Calculated properties

PBE0-D3(BJ)//ωB97X-D3(BJ) run on gas-phase dissociation SbCl2(OtBu) → SbCl(OtBu) + Cl (remark: not checked against measurements) finished: bond dissociation energy at 0 K = 3.49 eV
ωB97M-V//ωB97X-D3(BJ) run on the gas-phase dissociation Si(OMe)3(dmae) → Si(OMe)2(dmae) + OCH3, dmae: 2-dimethylaminoethoxo (remark: not checked against measurements) finished: bond dissociation energy at 0 K = 5.18 eV
r2SCAN-D4//ωB97X-D3(BJ) run on gas-phase reaction Nb(CH(CH3)2)Cl4 → NbCl4 + CH(CH3)2 (remark: not checked against measurements) finished: bond dissociation energy at 0 K = 1.37 eV
r2SCAN-D4//ωB97X-D3(BJ) run on the gas-phase dissociation MnCp(CO)(OH2) → Mn(CO)(OH2) + Cp (remark: not checked against measurements; a ground state's spin is unsure) finished: bond dissociation energy at 0 K = 3.42 eV
CCSD(T)//ωB97X-D3(BJ) run on gas-phase dissociation AlCl2(dmp) → AlCl(dmp) + Cl, dmp: 3-dimethylaminopropyl (remark: not checked against measurements) finished: bond dissociation energy at 0 K = 5.43 eV
B2GP-PLYP-D3(BJ)//ωB97X-D3(BJ) run on gas-phase dissociation Co(acac)(C2H4) → Co(C2H4) + acac, acac: acetylacetonato (remark: not checked against measurements; spin-contaminated; a ground state's spin is unsure) finished: bond dissociation energy at 0 K = 4.92 eV
B2GP-PLYP-D3(BJ)//ωB97X-D3(BJ) run on gas-phase dissociation PdCp2 → PdCp + Cp (remark: not checked against measurements; a ground state's spin is unsure; a structure keeps a stray imaginary mode) finished: bond dissociation energy at 0 K = 2.67 eV
PBE0-D3(BJ)//ωB97X-D3(BJ) run on gas-phase reaction Fe(CO)3(C4H8O) → Fe(CO)3 + C4H8O, thf: tetrahydrofuran (remark: not checked against measurements) finished: bond dissociation energy at 0 K = 1.01 eV
PBE0-D3(BJ)//ωB97X-D3(BJ) run on gas-phase dissociation Pt(C2Me2)(CO)2 → Pt(C2Me2)(CO) + CO, C2Me2: 2-butyne (remark: not checked against measurements) finished: bond dissociation energy at 0 K = 1.54 eV
r2SCAN-D4//ωB97X-D3(BJ) run on gas-phase dissociation Fe(dmbd)(CO)3 → Fe(dmbd)(CO)2 + CO, dmbd: 2,3-dimethylbutadiene (remark: not checked against measurements; the double hybrid and the other functionals disagree; a ground state's spin is unsure) finished: bond dissociation energy at 0 K = 2.29 eV
r2SCAN-D4//ωB97X-D3(BJ) run on gas-phase dissociation SbCl2(NEt2) → SbCl(NEt2) + Cl (remark: not checked against measurements) finished: bond dissociation energy at 0 K = 3.49 eV
CCSD(T)//ωB97X-D3(BJ) run on gas-phase dissociation ZnMe2(SMe2) → ZnMe2 + Me2S (remark: not checked against measurements) finished: bond dissociation energy at 0 K = 0.26 eV